| Crystal | Case | Functional | Remark | Highest occupied level of the slab (before the step, relative to vacuum) [eV] | Lowest unoccupied level of the slab (before the step, relative to vacuum) [eV] |
|---|---|---|---|---|---|
| amorphous SiO₂ with a surface F coverage of 4.1 nm⁻² | etch step (*O)2SiF2 + CF2(g) → (*O)SiF2-CF2-*O (CF2 inserting into the Si-O back bond), at a site with one Si that starts bonded to F at 1.56, F at 1.58, O at 1.60 and O at 1.61 Å, whose 1.61 Å bond breaks, 1.45 nm² cell | r2SCAN+rVV10 | one edge is a state of the slab's back; one patch of a glass that a learned potential made; one site of one small amorphous model; the surface is metastable, as it has a lower form | -8.84 | -2.35 |
| otherwise passivated Si(001)-(2×1):Cl surface | reaction SnH4(g) → SnH3* + H* (dissociative adsorption) at the two atoms of one dimer (bare Si and bare Si), 2.36 nm² cell | r2SCAN+rVV10 | its k-points omit Γ, so the gap may be too wide | -6.06 | -4.90 |